{"compound": "sulvanite-type copper tantalum telluride", "method": "r2SCAN+rVV10", "energy of formation [eV per atom]": -0.29}
{"compound": "HfNb2Tc", "space_group": "#71", "method": "DFT-r2SCAN", "energy of formation [eV per atom]": -0.29}
{"compound": "V6CrGe", "space_group": "#200", "method": "DFT-r2SCAN", "energy of formation [eV per atom]": -0.18}
{"compound": "calcium hafnate", "space_group": "#161", "method": "DFT-HSE06", "energy of formation [eV per atom]": -3.45, "expt.": "CaHfO3 (Pnma): formation enthalpy -425.1 kcal/mol (298 K)"}
{"compound": "TiIr", "space_group": "Pm-3m", "method": "DFT-r2SCAN", "energy of formation [eV per atom]": -0.85}
{"compound": "Ge2Se3", "space_group": "#14", "method": "r2SCAN+rVV10", "energy of formation [eV per atom]": -0.16}
{"compound": "BaZnGe", "space_group": "P63/mmc", "method": "r2SCAN+rVV10", "energy of formation [eV per atom]": -0.60}
{"compound": "Rb24Pb7SbF48", "space_group": "#1", "method": "DFT-r2SCAN", "energy of formation [eV per atom]": -2.70}
{"compound": "ordered NaBr0.5Cl0.5", "space_group": "#166", "method": "DFT-r2SCAN", "energy of formation [eV per atom]": -1.95}
{"compound": "Li24RuNb7O32", "space_group": "R3m", "method": "DFT-r2SCAN", "energy of formation [eV per atom]": -2.52}
{"compound": "iron trialuminide", "space_group": "#136", "method": "DFT-r2SCAN", "energy of formation [eV per atom]": -0.21, "expt.": "FeAl3 (C2/m): formation enthalpy -112.1 kJ/mol (298 K)"}
{"compound": "AlTi3N2 MAX phase", "method": "DFT-r2SCAN", "energy of formation [eV per atom]": -1.51}
{"compound": "AgAlGeTe4", "space_group": "I-4", "method": "DFT-r2SCAN", "energy of formation [eV per atom]": -0.28}
{"compound": "ordered AgCuAl2Te3.75Se0.25", "space_group": "#1", "method": "HSEsol", "energy of formation [eV per atom]": -0.49}
{"compound": "Sc3CoGa3", "space_group": "#12", "method": "DFT-r2SCAN", "energy of formation [eV per atom]": -0.58}
{"compound": "BaCo2(PO4)2", "space_group": "#147", "method": "r2SCAN+U", "energy of formation [eV per atom]": -2.44}
{"compound": "Fe4Ni15Sn", "space_group": "#83", "method": "DFT-r2SCAN", "energy of formation [eV per atom]": -0.12}
{"compound": "NiGe(BO3)2", "space_group": "#148", "method": "r2SCAN+U+rVV10", "energy of formation [eV per atom]": -2.17}
{"compound": "Mg3Sc4O9", "space_group": "#146", "method": "DFT-r2SCAN", "energy of formation [eV per atom]": -3.35}
{"compound": "MnIr5", "space_group": "#65", "method": "DFT-r2SCAN", "energy of formation [eV per atom]": -0.16}
{"compound": "Ba2BiNbO6", "space_group": "#148", "method": "r2SCAN+rVV10", "energy of formation [eV per atom]": -2.76}
{"compound": "MgGe(BO3)2", "space_group": "R-3", "method": "r2SCAN+U", "energy of formation [eV per atom]": -2.57}
{"compound": "La4Ag3Ga", "space_group": "#25", "method": "DFT-r2SCAN", "energy of formation [eV per atom]": -0.34}
{"compound": "Ce3Al4Si6", "space_group": "P-3m1", "method": "DFT-r2SCAN", "energy of formation [eV per atom]": -0.49}
{"compound": "LiMgPd2Al2", "space_group": "#164", "method": "DFT-r2SCAN", "energy of formation [eV per atom]": -0.70}
{"compound": "Zr2AgIn", "space_group": "#123", "method": "DFT-r2SCAN", "energy of formation [eV per atom]": -0.22}
{"compound": "Y6CoBi2", "space_group": "#189", "method": "DFT-r2SCAN", "energy of formation [eV per atom]": -0.55}
{"compound": "TiZn2In", "space_group": "#123", "method": "r2SCAN+rVV10", "energy of formation [eV per atom]": -0.24}
{"compound": "Tb2Zn2Ga3", "space_group": "#63", "method": "DFT-r2SCAN", "energy of formation [eV per atom]": -0.65}
{"compound": "BaPt5Ge12", "space_group": "#12", "method": "DFT-r2SCAN", "energy of formation [eV per atom]": -0.39}
{"compound": "TiNb2B4", "space_group": "#71", "method": "DFT-PBEsol", "energy of formation [eV per atom]": -0.95}
{"compound": "SrMg6Al2", "space_group": "#123", "method": "r2SCAN+rVV10", "energy of formation [eV per atom]": -0.08}